crystal & case & functional & remark & transition-state energy (relative to the separated reactants) [eV] & activation barrier (from the adsorbed state) [eV] \\
\hline
Cu (111), bare & reaction Hf(NMe2)4 → C8H23HfN4* + H* (by C-H scission; Hf(NMe2)4 = tetrakis(dimethylamido)hafnium) at a full inhibitor layer of benzotriazole (bound by benzotriazole → C6H4N3* + ½ H2; 4.7 per nm²), A = 1.48 nm² per cell & optB88-vdW//r²SCAN+rVV10 & not checked against measurements; a surface atom is drawn up, over an unknown barrier; from a constrained structure, not a true saddle & 2.66 & 3.54 \\